{"compound": "Pb2CdSn3Se6", "space_group": "C2/m", "method": "HSE06", "calculated band-gap energy [eV]": 0.76}
{"compound": "Al6P2AsSb3", "space_group": "P3m1, #156", "method": "r2SCAN+D3(BJ)", "lowest zone-center optical phonon frequency (negative if imaginary) [cm^-1]": 37.78}
{"compound": "RbCd4P2Bi", "space_group": "R-3m, #166", "method": "AM05", "remark": "doubtful: it includes the strain energy of another functional's geometry", "E_form [eV per atom]": -0.12}
{"compound": "YGaAl2N4", "space_group": "Pmm2, #25", "system": "uniaxial [010] strain of +3.6%, laterally clamped", "method": "HSE06", "calculated band-gap energy [eV]": 3.17}
{"compound": "CaLaZnIn", "space_group": "F-43m", "method": "sX-LDA", "D(E) averaged from about 0.2 eV below to about 0.2 eV above EF [states/eV per atom]": 0.439, "⟨vF⟩ [10⁵ m/s]": 4.997}
{"compound": "RbKLiAs", "space_group": "P2_1/m, #11", "method": "r2SCAN", "remark": "doubtful", "ε∞ (isotropic average)": 5.461, "polarization-averaged long-wavelength refractive index": 2.337}
{"compound": "RbNaCdS2", "space_group": "I-4m2, #119", "method": "r2SCAN", "average electron effective mass [m0]": 0.27}
{"compound": "Hf2TiN2", "space_group": "R3m, #160", "method": "HSE06", "remark": "doubtful: it includes the strain energy of another functional's geometry", "E_form [eV per atom]": -1.35}
{"compound": "CoSi", "space_group": "Immm, #71", "method": "GFN1-xTB (tight binding)", "lowest zone-center optical phonon frequency (negative if imaginary) [cm^-1]": 138.3}
{"compound": "TaWS3Te", "space_group": "P3m1, #156", "method": "r2SCAN+D3(BJ)", "unit cell dimension a [Å]": 3.334, "cell parameter along the c axis [Å]": 12.64, "calculated density [g/cc]": 8.032, "nearest-neighbor distance averaged over all atoms [Å]": 2.490}
{"compound": "TaCuPtPd", "space_group": "I-4m2, #119", "method": "HSE06", "E_form [eV per atom]": -0.46}
{"compound": "ScIn2Al", "space_group": "I-4m2, #119", "method": "r2SCAN", "volume [Å³/atom]": 21.2}